Relaxed structures from a DFT study of As on Ga's site at the perfect screw dislocation in GaAs (F-43m)

They can include metastable forms and reference structures, such as a clean host or a free molecule. Learned potentials proposed many of the starting structures, and made any amorphous part.

The defect in the dipole's cell (As289Ga287), relaxed in r2SCAN:
576
Lattice="21.2493 -19.6576 2.0034 20.655 19.6576 -2.0062 0 0 16.0337" pbc="T T T"
Ga 30.108 10.233 -0.975
As 27.778 9.466 -0.759
Ga 13.841 6.886 -0.667
As 13.847 9.339 -0.725
As 25.464 6.194 -0.575
Ga 16.158 10.178 -0.583
Ga 23.125 10.264 -0.569
Ga 25.43 13.559 -0.592
As 18.511 6.126 -0.504
Ga 20.821 6.969 -0.492
As 20.811 9.423 -0.526
As 16.157 12.634 -0.539
As 23.115 12.721 -0.503
Ga 18.465 13.477 -0.461
Ga 18.538 3.674 -0.37
As 18.443 15.931 -0.312
Ga 20.74 16.786 -0.289
Ga 40.729 0.404 0.03
As 20.662 19.235 -0.026
Ga 5.788 0.484 0.112
Ga 29.963 0.536 0.28
Ga 14.12 -2.955 0.373
As 5.688 2.924 0.385
Ga 35.978 3.609 0.432
As 27.838 -2.621 0.509
As 33.667 2.738 0.602
Ga 8.004 3.695 0.621
As 11.852 -3.883 0.688
As 8.012 6.16 0.738
Ga 11.811 -6.298 0.769
As 30.409 -6.96 0.907
Ga 31.289 6.952 0.901
As 10.343 9.388 1.011
As 31.293 9.41 0.979
As 9.461 -6.969 1.117
Ga 10.335 6.931 1.075
Ga 32.719 -6.141 1.235
As 28.944 6.248 1.208
Ga 12.671 10.169 1.235
As 12.726 2.782 1.331
Ga 28.961 3.824 1.278
Ga 26.617 10.281 1.289
As 32.728 -3.662 1.374
As 15.018 6.089 1.382
Ga 24.301 7.004 1.44
As 17.325 9.379 1.438
As 24.296 9.459 1.419
As 26.616 12.742 1.364
Ga 7.039 -2.766 1.528
As 26.665 2.915 1.543
Ga 15.029 3.632 1.518
As 21.99 6.161 1.518
Ga 17.332 6.924 1.478
Ga 19.637 10.22 1.481
As 19.626 12.675 1.538
Ga 14.987 13.451 1.454
Ga 21.934 13.518 1.527
As 4.739 -3.639 1.587
Ga 35.051 -2.926 1.614
Ga 22.009 3.706 1.649
As 10.708 -0.569 1.655
As 19.708 2.855 1.669
As 21.899 15.97 1.688
Ga 26.593 0.448 1.84
As 34.892 -0.482 1.923
As 24.329 -0.389 1.939
Ga 12.943 0.367 1.912
As 17.499 -0.451 2.011
Ga 2.283 0.441 2.005
Ga 19.79 0.408 1.95
Ga 37.216 0.377 2.016
As 6.955 -0.332 2.096
As 20.007 -16.803 2.294
Ga 22.31 -15.949 2.308
As 22.202 -3.688 2.255
Ga 17.566 -2.902 2.262
Ga 24.507 -2.827 2.275
As 22.286 -13.495 2.443
As 19.924 -6.985 2.433
Ga 22.234 -6.14 2.439
As 15.267 -3.752 2.395
As 37.168 2.818 2.389
Ga 4.533 3.732 2.407
Ga 17.626 -12.742 2.49
Ga 24.598 -12.657 2.517
As 17.621 -10.284 2.539
As 24.601 -10.198 2.546
Ga 19.935 -9.442 2.488
Ga 15.279 -6.205 2.533
As 15.309 -13.583 2.589
As 26.958 -6.892 2.614
Ga 10.609 -2.914 2.607
Ga 26.915 -9.349 2.681
As 29.514 -3.781 2.735
As 9.175 3.012 2.724
Ga 32.476 3.627 2.742
Ga 12.967 -9.478 2.756
As 12.969 -7.028 2.769
As 32.476 6.095 2.832
Ga 29.33 -6.169 2.937
Ga 30.02 0.556 2.894
Ga 30.113 10.247 3.035
Ga 9.074 0.607 3.067
As 33.928 -7.037 3.233
Ga 8.289 -6.099 3.186
As 30.133 2.973 3.23
Ga 11.524 3.636 3.233
As 11.525 6.101 3.151
Ga 13.842 6.913 3.347
Ga 27.784 7.007 3.265
As 13.836 9.373 3.29
As 27.785 9.463 3.264
As 8.313 -3.629 3.361
As 25.469 6.186 3.432
Ga 16.154 10.19 3.427
Ga 23.12 10.257 3.44
Ga 25.425 13.55 3.409
Ga 31.662 -3.028 3.534
Ga 25.491 3.73 3.54
As 18.502 6.115 3.504
Ga 20.813 6.961 3.514
As 20.807 9.417 3.482
As 16.148 12.646 3.472
As 23.111 12.712 3.504
As 36.237 -3.752 3.601
As 16.214 2.811 3.58
Ga 18.525 3.66 3.639
Ga 18.457 13.487 3.552
Ga 38.532 -2.902 3.714
Ga 3.543 -2.832 3.651
As 23.185 2.891 3.666
As 18.431 15.942 3.707
Ga 20.729 16.795 3.728
As 27.901 -0.401 3.792
Ga 23.235 0.441 3.936
As 38.458 -0.45 3.957
As 3.384 -0.393 3.993
As 20.958 -0.421 3.973
Ga 16.258 0.373 3.955
Ga 40.749 0.406 4.006
As 20.636 19.244 4
As 13.932 -0.483 4.061
Ga 5.651 0.441 4.076
Ga 33.892 0.356 4.076
Ga 21.043 -2.87 4.237
As 23.48 -16.769 4.287
Ga 18.825 -15.996 4.329
As 18.741 -3.725 4.275
As 25.734 -3.642 4.328
As 31.677 -0.617 4.33
Ga 18.763 -6.178 4.431
Ga 14.074 -2.927 4.38
Ga 28.085 -2.856 4.394
As 5.708 2.908 4.395
As 18.801 -13.54 4.472
As 25.761 -13.474 4.528
Ga 21.114 -12.695 4.456
As 21.107 -10.238 4.494
Ga 23.423 -9.398 4.531
As 16.454 -7.021 4.521
As 23.417 -6.941 4.465
Ga 25.733 -6.099 4.549
Ga 35.984 3.632 4.458
Ga 14.144 -12.765 4.64
Ga 16.458 -9.476 4.56
As 33.682 2.778 4.645
Ga 28.075 -12.656 4.703
As 14.146 -10.312 4.709
As 28.084 -10.206 4.712
As 11.741 -3.663 4.673
Ga 7.996 3.831 4.683
Ga 11.758 -6.148 4.769
As 7.99 6.252 4.763
Ga 31.284 6.935 4.9
Ga 30.427 -9.488 4.998
As 30.46 -7.059 4.964
As 10.358 9.374 5.049
As 31.289 9.397 4.98
As 9.451 -6.947 5.133
Ga 10.343 6.926 5.101
As 28.965 6.152 5.223
Ga 32.797 -6.336 5.261
Ga 28.965 3.683 5.325
Ga 12.68 10.159 5.291
Ga 26.604 10.289 5.293
As 32.908 -3.925 5.417
As 12.716 2.735 5.371
As 15.012 6.072 5.388
Ga 24.297 6.993 5.443
As 17.323 9.377 5.443
As 24.292 9.45 5.425
As 26.6 12.74 5.374
Ga 7.056 -2.809 5.501
As 26.651 2.901 5.548
Ga 15.025 3.608 5.534
As 21.985 6.159 5.522
Ga 17.326 6.918 5.486
Ga 19.636 10.22 5.487
As 19.629 12.678 5.543
Ga 14.994 13.438 5.487
Ga 21.94 13.524 5.532
As 4.743 -3.654 5.587
Ga 22.01 3.706 5.647
Ga 35.139 -2.961 5.654
Ga 9.036 0.554 5.673
As 19.707 2.853 5.671
As 21.909 15.979 5.692
Ga 26.758 0.452 5.786
As 24.442 -0.382 5.945
Ga 19.773 0.403 5.921
As 17.492 -0.461 5.954
As 35.151 -0.507 5.951
As 6.828 -0.389 6.026
Ga 37.387 0.381 6.029
Ga 12.844 0.329 6.125
Ga 2.276 0.442 6.053
Ga 17.559 -2.908 6.249
As 20.008 -16.804 6.297
Ga 22.31 -15.957 6.31
As 22.224 -3.68 6.271
Ga 24.535 -2.826 6.277
As 22.288 -13.501 6.449
As 19.931 -6.979 6.446
Ga 22.243 -6.135 6.444
As 15.26 -3.762 6.372
As 37.199 2.815 6.391
Ga 4.531 3.732 6.389
Ga 17.631 -12.732 6.501
Ga 24.599 -12.66 6.526
Ga 19.939 -9.436 6.498
Ga 15.276 -6.215 6.526
As 15.317 -13.567 6.61
As 17.625 -10.275 6.552
As 24.593 -10.206 6.552
As 26.91 -6.926 6.603
As 29.249 -3.669 6.621
Ga 12.961 -9.484 6.728
Ga 26.913 -9.383 6.683
As 12.959 -7.029 6.715
As 9.17 2.867 6.657
Ga 29.237 -6.123 6.832
Ga 10.604 -3.016 6.819
Ga 32.438 3.64 6.778
As 32.461 6.105 6.846
As 31.659 -0.601 6.913
Ga 30.107 10.231 7.04
As 10.691 -0.592 7.077
Ga 8.267 -6.108 7.207
Ga 31.576 -3.026 7.22
Ga 11.48 3.63 7.218
As 11.512 6.09 7.168
Ga 27.775 7.014 7.234
As 33.935 -7.05 7.327
As 30.126 2.868 7.318
As 13.851 9.331 7.308
As 27.777 9.462 7.254
As 8.268 -3.651 7.4
As 25.467 6.177 7.431
Ga 13.844 6.879 7.359
Ga 16.161 10.174 7.442
Ga 23.124 10.267 7.442
Ga 25.431 13.56 7.423
As 18.51 6.126 7.51
Ga 20.819 6.969 7.519
As 20.811 9.424 7.488
As 16.158 12.63 7.491
As 23.115 12.722 7.512
As 16.237 2.816 7.594
Ga 18.535 3.674 7.642
Ga 25.485 3.719 7.558
Ga 18.465 13.476 7.563
As 36.249 -3.767 7.665
Ga 3.558 -2.823 7.654
As 23.174 2.89 7.665
As 18.443 15.93 7.725
Ga 20.74 16.787 7.739
Ga 38.535 -2.906 7.752
As 27.789 -0.398 7.91
Ga 33.808 0.326 7.868
Ga 23.221 0.439 7.895
As 14.18 -0.506 8.046
As 38.454 -0.457 8.032
As 3.484 -0.379 8.007
As 20.925 -0.417 7.96
Ga 16.418 0.38 7.953
Ga 40.733 0.406 8.05
As 20.662 19.236 7.995
Ga 5.787 0.486 8.13
Ga 21.022 -2.866 8.229
As 23.474 -16.764 8.3
Ga 18.84 -15.985 8.339
As 18.72 -3.72 8.276
Ga 29.991 0.552 8.294
Ga 18.751 -6.175 8.436
As 25.703 -3.655 8.36
Ga 14.114 -2.956 8.384
As 5.688 2.926 8.403
Ga 35.981 3.609 8.449
As 18.811 -13.534 8.48
As 25.765 -13.469 8.54
Ga 21.12 -12.693 8.461
As 21.11 -10.239 8.502
Ga 23.423 -9.4 8.54
As 16.44 -7.014 8.53
As 23.414 -6.945 8.475
Ga 28.021 -2.814 8.496
Ga 16.447 -9.471 8.569
Ga 25.729 -6.108 8.561
As 33.674 2.735 8.619
Ga 8.004 3.698 8.639
Ga 14.132 -12.747 8.651
Ga 28.073 -12.63 8.747
As 14.126 -10.284 8.717
As 28.08 -10.18 8.737
As 11.848 -3.884 8.701
Ga 11.81 -6.299 8.784
As 8.011 6.165 8.756
As 30.408 -6.951 8.912
Ga 31.288 6.955 8.916
Ga 30.414 -9.416 8.982
As 10.331 9.413 9.041
As 31.292 9.413 8.995
As 9.459 -6.971 9.133
Ga 10.328 6.946 9.102
As 28.942 6.254 9.221
Ga 32.717 -6.152 9.259
Ga 28.95 3.832 9.288
Ga 12.666 10.174 9.257
Ga 26.618 10.281 9.301
As 32.698 -3.667 9.372
As 12.729 2.778 9.352
As 15.023 6.084 9.404
Ga 24.299 7.009 9.438
As 24.296 9.462 9.427
As 26.617 12.742 9.378
Ga 7.04 -2.766 9.544
Ga 15.032 3.628 9.537
As 21.989 6.162 9.527
Ga 17.335 6.92 9.496
As 17.331 9.375 9.458
Ga 19.641 10.218 9.498
Ga 14.976 13.45 9.478
Ga 21.938 13.516 9.545
As 4.74 -3.638 9.604
Ga 35.031 -2.927 9.639
As 26.656 2.915 9.558
As 19.63 12.672 9.557
As 10.709 -0.57 9.671
As 19.703 2.855 9.678
Ga 22.004 3.707 9.651
As 21.905 15.969 9.708
Ga 26.589 0.447 9.838
As 34.887 -0.481 9.937
Ga 12.944 0.364 9.929
As 17.49 -0.452 10.02
As 24.323 -0.388 9.952
Ga 2.283 0.442 10.025
Ga 19.778 0.408 9.952
Ga 37.214 0.376 10.033
As 6.956 -0.331 10.112
As 20.009 -16.802 10.312
Ga 22.311 -15.949 10.326
As 22.181 -3.69 10.271
Ga 17.555 -2.903 10.264
Ga 24.477 -2.829 10.275
As 19.919 -6.988 10.449
Ga 22.228 -6.142 10.447
As 15.259 -3.753 10.404
As 37.168 2.816 10.406
Ga 4.535 3.735 10.425
As 22.285 -13.495 10.46
Ga 17.626 -12.743 10.506
Ga 24.597 -12.659 10.534
Ga 19.933 -9.444 10.504
Ga 15.278 -6.206 10.547
As 15.31 -13.583 10.606
As 17.62 -10.285 10.556
As 24.594 -10.2 10.562
As 26.912 -6.9 10.621
Ga 10.609 -2.915 10.623
Ga 26.907 -9.357 10.7
As 29.261 -3.621 10.673
As 9.176 3.013 10.74
Ga 12.966 -9.477 10.772
As 12.968 -7.028 10.785
Ga 32.476 3.637 10.753
As 32.477 6.102 10.848
Ga 29.24 -6.09 10.851
Ga 30.026 0.603 10.899
Ga 9.076 0.607 11.083
Ga 30.113 10.25 11.051
Ga 8.29 -6.099 11.202
As 30.125 3.008 11.248
Ga 11.525 3.638 11.25
As 11.526 6.105 11.165
As 33.913 -7.031 11.262
Ga 27.782 7.016 11.278
As 13.836 9.376 11.306
As 27.785 9.47 11.28
As 8.314 -3.629 11.377
Ga 31.556 -2.921 11.432
As 25.459 6.215 11.437
Ga 13.844 6.915 11.364
Ga 16.156 10.189 11.443
Ga 25.429 13.549 11.425
Ga 25.466 3.771 11.524
As 18.506 6.113 11.521
Ga 20.817 6.959 11.528
As 20.811 9.414 11.498
Ga 23.124 10.255 11.454
As 16.147 12.645 11.488
As 23.116 12.71 11.519
As 36.197 -3.753 11.634
As 16.218 2.809 11.598
Ga 18.457 13.485 11.567
Ga 38.505 -2.905 11.741
Ga 3.548 -2.831 11.669
As 23.171 2.906 11.671
Ga 18.527 3.658 11.654
As 18.428 15.94 11.718
Ga 20.729 16.793 11.742
As 27.878 -0.313 11.823
Ga 23.199 0.458 11.923
As 38.449 -0.452 11.977
As 3.387 -0.392 12.011
As 20.932 -0.417 11.977
Ga 16.259 0.37 11.97
Ga 40.744 0.403 12.026
As 20.635 19.242 12.017
As 13.933 -0.485 12.079
Ga 5.653 0.442 12.093
Ga 33.887 0.365 12.085
Ga 20.996 -2.866 12.231
As 23.481 -16.767 12.306
Ga 18.825 -15.997 12.347
As 18.71 -3.729 12.283
As 25.657 -3.636 12.345
As 31.649 -0.57 12.343
Ga 18.758 -6.181 12.446
Ga 14.075 -2.928 12.395
As 5.71 2.91 12.412
As 18.801 -13.541 12.49
As 25.763 -13.468 12.546
Ga 21.113 -12.696 12.473
As 21.104 -10.239 12.512
Ga 23.419 -9.399 12.548
As 16.45 -7.023 12.538
As 23.405 -6.94 12.482
Ga 27.935 -2.729 12.454
Ga 35.981 3.632 12.474
Ga 16.456 -9.477 12.577
Ga 25.716 -6.095 12.569
Ga 14.145 -12.763 12.656
Ga 28.078 -12.651 12.721
As 14.145 -10.311 12.725
As 28.078 -10.197 12.729
As 11.743 -3.663 12.689
As 33.675 2.783 12.657
Ga 7.999 3.834 12.699
Ga 11.759 -6.147 12.786
As 7.99 6.255 12.778
As 30.39 -6.927 12.946
Ga 31.285 6.942 12.917
Ga 30.395 -9.398 12.995
As 10.345 9.409 13.033
As 31.29 9.402 12.998
Ga 10.337 6.952 13.098
As 9.452 -6.944 13.15
As 28.962 6.171 13.241
Ga 32.755 -6.294 13.264
Ga 28.955 3.707 13.341
Ga 12.671 10.181 13.293
Ga 26.606 10.29 13.312
As 32.743 -3.881 13.389
As 12.721 2.733 13.386
As 15.015 6.071 13.403
As 24.293 9.455 13.444
As 26.602 12.742 13.392
Ga 7.061 -2.809 13.518
As 26.615 2.998 13.545
As 21.985 6.163 13.541
Ga 17.33 6.916 13.502
Ga 24.295 7 13.463
As 17.326 9.375 13.458
Ga 19.64 10.218 13.503
Ga 14.984 13.446 13.492
Ga 21.943 13.52 13.548
As 4.749 -3.655 13.604
Ga 15.028 3.607 13.551
As 19.632 12.675 13.557
Ga 35.035 -2.958 13.659
Ga 9.039 0.555 13.688
Ga 26.658 0.581 13.721
As 19.706 2.855 13.689
Ga 22.007 3.711 13.664
As 21.913 15.976 13.704
As 24.388 -0.345 13.934
Ga 19.768 0.406 13.938
As 17.49 -0.46 13.974
As 35.125 -0.504 13.969
As 6.832 -0.389 14.042
Ga 37.371 0.375 14.047
Ga 12.849 0.327 14.143
Ga 2.276 0.441 14.069
Ga 24.413 -2.789 14.223
As 20.006 -16.807 14.315
Ga 22.309 -15.958 14.328
As 22.147 -3.681 14.271
Ga 17.553 -2.908 14.269
As 15.257 -3.762 14.391
As 37.192 2.812 14.407
Ga 4.531 3.731 14.406
As 22.287 -13.502 14.467
Ga 17.629 -12.734 14.519
Ga 24.598 -12.66 14.545
Ga 19.936 -9.437 14.517
As 19.925 -6.981 14.465
Ga 15.276 -6.215 14.544
Ga 22.235 -6.135 14.462
As 15.315 -13.568 14.627
As 17.623 -10.277 14.57
As 24.589 -10.204 14.571
As 26.898 -6.93 14.616
Ga 12.962 -9.482 14.746
Ga 26.91 -9.392 14.706
As 12.959 -7.027 14.733
As 29.124 -3.576 14.673
As 9.171 2.868 14.672
Ga 10.609 -3.015 14.837
Ga 32.425 3.634 14.793
Ga 29.192 -6.081 14.901
As 31.642 -0.587 14.94
As 32.456 6.101 14.862
As 10.694 -0.591 15.095
Ga 8.269 -6.107 15.224
Ga 11.481 3.636 15.224
As 11.511 6.096 15.166
As 33.917 -7.025 15.321
Ga 31.52 -2.998 15.307
As 30.107 2.86 15.327
Ga 27.776 7.019 15.259
As 8.272 -3.65 15.418
As 36.221 -3.759 15.648
As 16.24 2.817 15.614
Ga 25.473 3.742 15.593
Ga 38.517 -2.906 15.75
Ga 3.561 -2.824 15.669
As 23.17 2.899 15.689
As 27.687 -0.258 15.799
Ga 33.801 0.331 15.897
Ga 23.21 0.449 15.92
As 38.448 -0.459 16.046
As 3.485 -0.38 16.022
As 20.92 -0.413 15.982
Ga 16.424 0.381 15.976
As 14.184 -0.505 16.066
As 23.474 -16.766 16.317
As 18.714 -3.719 16.301
As 25.58 -3.635 16.262
Ga 21.01 -2.861 16.26
Ga 18.836 -15.987 16.356
As 18.81 -13.534 16.497
Ga 21.121 -12.691 16.479
As 21.113 -10.234 16.519
As 16.439 -7.015 16.549
As 23.423 -6.927 16.497
Ga 18.75 -6.175 16.457
As 25.765 -13.47 16.557
Ga 16.446 -9.472 16.587
Ga 23.428 -9.391 16.561
Ga 25.755 -6.111 16.585
Ga 14.129 -12.75 16.668
As 14.124 -10.286 16.734
Ga 28.074 -12.632 16.765
As 28.084 -10.183 16.755
Ga 30.421 -9.417 16.988
